DFT results

Compound & Symmetry & Functional & Remark & Bulk over shear modulus & Longitudinal sound speed [km/s] & Transverse sound speed [km/s] & Mean sound speed [km/s] & Debye temperature [K] & Minimum lattice thermal conductivity [W/(m K)] \\
\hline
ScMg2TiCu4 & #123 & DFT (r2SCAN) & metallic, and in good metals electrons carry most of the heat & 1.97 & 5.51 & 3.03 & 3.38 & 406 & 1.1 \\
Sr4Ga2O7 & #14 & DFT (r2SCAN) & - & 1.92 & 5.06 & 2.80 & 3.12 & 373 & 0.96 \\